{"compound": "Co2PtNi2", "space_group": "R3m", "method": "PBEsol", "lattice constant a [Å]": 2.568, "unit-cell parameter c [Å]": 30.55, "density ρ [g/cm^3]": 12.28, "average nearest-neighbor distance ⟨dNN⟩ [Å]": 2.458, "shortest nearest-neighbor distance [Å]": 2.415}